crystal, symmetry, system, measured, theory, result
CsCrP2Se7, C2, -, -, GGA-PBE, unit-cell edge length a 9.227 angstrom; unit-cell edge length b 10.30 angstrom; c-axis length 7.448 angstrom; calculated density 3.794 g/cm^3; average nearest-neighbour interatomic distance 2.396 angstrom; conventional unit-cell parameter β 98.41 degrees
ordered Sn0.25Si0.25Ge0.5, P3m1, uniaxial [11-20] strain of +1.2%, -, GGA-PBE, unit-cell edge length a 4.179 angstrom; c-axis length 13.70 angstrom; calculated density 4.646 g/cm^3; average nearest-neighbour interatomic distance 2.511 angstrom; distance from germanium to the closest atom in its first coordination shell 2.420 angstrom; maximum distance from Ge to its first-shell neighbors 2.684 angstrom
KLaTi2O6, I-42m, -, -, GGA-PBEsol, unit-cell edge length a 5.458 angstrom; c-axis length 7.837 angstrom; calculated density 5.259 g/cm^3; average nearest-neighbour interatomic distance 2.076 angstrom
CrMoN2, Cm, -, -, GGA-PBEsol, unit-cell edge length a 9.603 angstrom; unit-cell edge length b 5.530 angstrom; c-axis length 5.372 angstrom; calculated density 8.193 g/cm^3; conventional unit-cell parameter β 90.16 degrees
Pb2AlNbO6, Pmm2, "(001) biaxial strain, ε = +0.75%", -, DFT-LDA, unit-cell edge length a 3.932 angstrom; unit-cell edge length b 7.796 angstrom; c-axis length 3.908 angstrom; calculated density 8.738 g/cm^3; average nearest-neighbour interatomic distance 2.040 angstrom; distance from aluminum to the closest atom in its first coordination shell 1.921 angstrom
Hf2Ti6CN3, C2/m, -, -, r²SCAN, unit-cell edge length a 10.14 angstrom; unit-cell edge length b 6.226 angstrom; c-axis length 5.061 angstrom; calculated density 7.264 g/cm^3; average nearest-neighbour interatomic distance 2.114 angstrom; conventional unit-cell parameter β 92.20 degrees
Ti4Ta3VC8, C2/m, -, -, r²SCAN, unit-cell edge length a 10.70 angstrom; unit-cell edge length b 6.180 angstrom; c-axis length 5.348 angstrom; calculated density 8.777 g/cm^3; average nearest-neighbour interatomic distance 2.168 angstrom; conventional unit-cell parameter β 109.5 degrees
TaMo6, Fmmm, uniaxial [010] strain of +3%, -, GGA-PBE, unit-cell edge length a 3.165 angstrom; unit-cell edge length b 4.648 angstrom; c-axis length 31.04 angstrom; calculated density 11.01 g/cm^3; average nearest-neighbour interatomic distance 2.709 angstrom; distance from molybdenum to the closest atom in its first coordination shell 2.694 angstrom
Hf2NbMoC4, R3m, -, -, GGA-PBE, unit-cell edge length a 3.215 angstrom; c-axis length 31.18 angstrom; calculated density 10.60 g/cm^3; average nearest-neighbour interatomic distance 2.254 angstrom
ordered In0.25Al0.75N, Pm, -, -, r²SCAN, unit-cell edge length a 5.189 angstrom; unit-cell edge length b 3.195 angstrom; c-axis length 5.591 angstrom; calculated density 4.511 g/cm^3; average nearest-neighbour interatomic distance 1.911 angstrom; conventional unit-cell parameter β 90.31 degrees
Sr2Cl2BrI, R3m, -, -, GGA-PBE, unit-cell edge length a 4.827 angstrom; c-axis length 31.80 angstrom; calculated density 3.517 g/cm^3; average nearest-neighbour interatomic distance 3.055 angstrom; distance from chlorine to the closest atom in its first coordination shell 2.938 angstrom; maximum distance from Cl to its first-shell neighbors 2.943 angstrom
MgCd7Se3Te5, Cm, uniaxial [010] strain of -0.5%, -, GGA-PBE, unit-cell edge length a 14.91 angstrom; unit-cell edge length b 9.060 angstrom; c-axis length 7.913 angstrom; calculated density 5.238 g/cm^3; average nearest-neighbour interatomic distance 2.745 angstrom; distance from magnesium to the closest atom in its first coordination shell 2.663 angstrom
ordered Hf0.75Ti0.25S2, P2/m, -, -, PBE+D3(BJ), unit-cell edge length a 6.153 angstrom; unit-cell edge length b 3.554 angstrom; c-axis length 11.40 angstrom; calculated density 5.593 g/cm^3; average nearest-neighbour interatomic distance 2.497 angstrom; conventional unit-cell parameter β 90.05 degrees
SnGeSi, Imm2, -, -, r²SCAN, unit-cell edge length a 4.126 angstrom; unit-cell edge length b 12.51 angstrom; c-axis length 5.899 angstrom; calculated density 4.787 g/cm^3; average nearest-neighbour interatomic distance 2.479 angstrom
LaOs4Sb12, Im-3, -, a = 9.303 Å (filled skutterudite), r²SCAN, unit-cell edge length a 9.367 angstrom; calculated density 9.540 g/cm^3; average nearest-neighbour interatomic distance 2.689 angstrom; distance from osmium to the closest atom in its first coordination shell 2.638 angstrom; maximum distance from Os to its first-shell neighbors 2.638 angstrom
1T-TiSe2, P-3m1, at 1 gigapascals, "TiSe2 (CdI2 type, P-3m1) at ambient pressure: a = 3.54 Å; TiSe2 (hexagonal, P-3m1) at ambient pressure: density 5.26 g/cm³", PBE+D3(BJ), unit-cell edge length a 3.463 angstrom; c-axis length 5.786 angstrom; calculated density 5.687 g/cm^3; average nearest-neighbour interatomic distance 2.534 angstrom; distance from titanium to the closest atom in its first coordination shell 2.534 angstrom; maximum distance from Ti to its first-shell neighbors 2.534 angstrom